Simulation summary

crystal & space group & method & remark & enthalpy of mixing ΔH$_{mix}$ from the I4/mmm end members Cs$_2$CaI$_4$ and Cs$_2$CaCl$_4$ [meV atom⁻¹] \\
\hline
Cs$_2$CaI$_2$Cl$_2$ & I4/mmm & GGA-PBEsol & doubtful: the cell and its end members may not have kept one structure & 66.13 \\
Cs$_2$CaICl$_3$ & Immm & PET-MAD-S 1.6 (machine-learned potential) & doubtful: the cell and its end members may not have kept one structure & 61.14 \\